{"formula": "orthorhombic PtSSn", "sg": "Pca21, no. 29", "xc": "r2SCAN", "ε_elec from r2SCAN": 16.74}